Within r²SCAN, the point defect Nb_Ga in AlGa3P4 in No. 215 (chemically ordered alloy) is found to have a Bader charge of the Nb atom in charge state +2 of 1.62 e, a Bader charge of the Nb atom in charge state +1 of 1.51 e and a Bader charge of the Nb atom in charge state 0 of 1.34 e.